Calculated properties

N<sub>2</sub>SiZn (space group No. 160), (11-20) facet, 9.3 Å thick | DFT-PBE | average nearest-neighbor distance ⟨d<sub>NN</sub>⟩ 1.771 Å | film thickness (nucleus to nucleus) 8.517 Å | shortest nearest-neighbor distance 1.645 Å
Ge<sub>2</sub>MoTi (space group No. 187), (010) facet, 6.1 Å thick | DFT-PBE | average nearest-neighbor distance ⟨d<sub>NN</sub>⟩ 2.543 Å | film thickness (nucleus to nucleus) 4.529 Å | shortest nearest-neighbor distance 2.475 Å
eta2-AlCu, (100) facet, 8.8 Å thick | DFT-PBEsol | average nearest-neighbor distance ⟨d<sub>NN</sub>⟩ 2.452 Å | film thickness (nucleus to nucleus) 7.340 Å | shortest nearest-neighbor distance 2.416 Å
Cl<sub>4</sub>GaLi (space group No. 12), sheet, 2-layer | PBE+D3(BJ) | average nearest-neighbor distance ⟨d<sub>NN</sub>⟩ 2.389 Å | separation of the outermost nuclei along the surface normal 8.644 Å | mean interlayer distance 5.841 Å
FePdV<sub>2</sub> (space group No. 123), (110) facet, 3.8 Å thick | DFT-PBE (remark: doubtful) | average nearest-neighbor distance ⟨d<sub>NN</sub>⟩ 2.366 Å | film thickness (nucleus to nucleus) 1.867 Å | shortest nearest-neighbor distance 2.264 Å
GaS (space group No. 186), sheet, 2-layer | r²SCAN+D3(BJ) | average nearest-neighbor distance ⟨d<sub>NN</sub>⟩ 2.327 Å | separation of the outermost nuclei along the surface normal 12.35 Å | mean interlayer distance 7.770 Å
Cu3Ni (space group Pm-3m), (111) surface, 8.2 Å film | DFT-PBEsol | average nearest-neighbor distance ⟨d<sub>NN</sub>⟩ 2.469 Å | film thickness (nucleus to nucleus) 6.115 Å | shortest nearest-neighbor distance 2.454 Å
CNTi<sub>2</sub> (space group No. 166), (11-20) facet, 6.0 Å thick | DFT-PBEsol | average nearest-neighbor distance ⟨d<sub>NN</sub>⟩ 1.999 Å | film thickness (nucleus to nucleus) 4.549 Å | shortest nearest-neighbor distance 1.967 Å